With N12-SX, we obtain for CdHgSSe in R3m a m_e* of 0.07 m_0.
With r²SCAN, we obtain for ZnHg₂MgSe₄ in P4̄2m a m_e* of 0.08 m_0.
Calculations on CdBa₂Sb₂ in Cmc2₁ with GGA-PBEsol yield a m_e* of 0.16 m_0.
Calculations on ScSb₃SeTe₅ in R3m with optB88-vdW (remark: doubtful: the gap is so narrow that the bands may be inverted) yield a m_e* of 0.18 m_0.